Calculated properties

- bare Cu(111) versus methylated amorphous SiO2 (a model of SiOCH), with 2.8 Si-CH3 and 1.4 OH per nm², initial uptake of bis(cyclopentadienyl)cobalt after the inhibitor bis(dimethylamino)dimethylsilane (100 Pa; a layer with a one-molecule gap in each cell wherever it stays, which leaves SiOCH with none), precursor at 10 Pa: transition-state theory on r2SCAN+rVV10 (no better than guessing on published processes) (remark: this method missed its lab check on sticking probabilities; first steps on ideal surfaces, not a film's selectivity; one patch of a glass that a learned potential made; the slab may have a lower form; this approach missed its lab check on selectivity; uptake on Cu(111) may be too high) log10 of the uptake rate on Cu(111) over that on SiOCH (150 °C) 7.7, log10 of the uptake rate on Cu(111) over that on SiOCH (250 °C) 6.0, log10 of the uptake rate on Cu(111) over that on SiOCH (350 °C) 4.8